Simulation summary

With r2SCANh+SOC, we obtain for BaSnS3 (R-3c) a volume of 25.2 Å³ per atom.

Calculations on Sn2SiC (P3m1) (-1% uniaxial strain along [0001]) with rSCAN yield an electronic density of states near the Fermi level (within about 0.2 eV) of 0.116 states/eV per atom.

Calculations on MgZnSiO4 (Imma) with r²SCAN yield a CBM effective mass of 0.35 m₀.

Calculations on Mg2Zn3Se5 (I4/mmm) with HSE06 (remark: doubtful: it includes the strain energy of another functional's geometry) yield an enthalpy of formation of -0.88 eV per atom.

Calculations on LaScNiCu (Amm2) with PBEsol yield a bulk modulus K of 65 GPa.

With PBEsol, we obtain for Be5Se2Te3 (I-4m2) a low-frequency dielectric constant of 8.5.

With r²SCAN, we obtain for Be3ZnTe4 (P-43m) an enthalpy of formation of -0.47 eV per atom.

With PBEsol, we obtain for LaLuY2O6 (Pm) a bulk modulus K of 141 GPa.